{"compound": "TaWCo6", "space_group": "P-6m2", "method": "PBEsol", "lowest Γ-point phonon frequency excluding acoustic modes (imaginary reported as negative) [cm^-1]": 109.3}
{"compound": "SnSiO4", "space_group": "Cmmm", "system": "at 4 GPa", "method": "rigid-ion Morse (force field)", "lowest Γ-point phonon frequency excluding acoustic modes (imaginary reported as negative) [cm^-1]": -200.3}
{"compound": "Li2ZnAl", "space_group": "Fm-3m, #225", "method": "PET-MAD-S 1.6 (machine-learned potential)", "lowest Γ-point phonon frequency excluding acoustic modes (imaginary reported as negative) [cm^-1]": 134.5}
{"compound": "CsV2P2", "space_group": "I4/mmm, #139", "method": "PBE", "lowest Γ-point phonon frequency excluding acoustic modes (imaginary reported as negative) [cm^-1]": 60.92}
{"compound": "trirutile-type lithium hexafluorotitanate", "method": "r²SCAN", "lowest Γ-point phonon frequency excluding acoustic modes (imaginary reported as negative) [cm^-1]": 68.94, "mean electronic dielectric constant ε∞": 2.375, "direction-averaged n(0)": 1.541, "refractive index difference ne − no": 0.022}
{"compound": "YLuO3", "space_group": "P3m1", "method": "PBE", "lowest Γ-point phonon frequency excluding acoustic modes (imaginary reported as negative) [cm^-1]": 116.4, "mean electronic dielectric constant ε∞": 4.361, "direction-averaged n(0)": 2.088, "refractive index difference ne − no": -0.043}
{"compound": "CaCd2P2", "space_group": "P-3m1, #164", "method": "PBE", "lowest Γ-point phonon frequency excluding acoustic modes (imaginary reported as negative) [cm^-1]": 74.08}
{"compound": "SnSe", "system": "sheet", "method": "LDA", "lowest Γ-point phonon frequency excluding acoustic modes (imaginary reported as negative) [cm^-1]": 32.19}